Calculated properties

formula & space group & case & theory & remark & result \\
\hline
hexagonal TiAlSiN (10$\bar{1}$0) surface & P6$_3$mc & 9.8 Å thick film & r2SCAN meta-GGA & doubtful: the cells may differ in a second way, such as a distortion that only some of them made, so their differences needn't come from the stated change & mean nearest-neighbour (NN) spacing 2.075 angstrom; minimum nearest-neighbour distance 1.752 angstrom \\
RbSnInCl6 & P312 & (11-20) surface, 14.1 Å film & r2SCAN meta-GGA & - & mean nearest-neighbour (NN) spacing 2.577 angstrom; film thickness (nucleus to nucleus) 13.11 angstrom; minimum nearest-neighbour distance 2.359 angstrom \\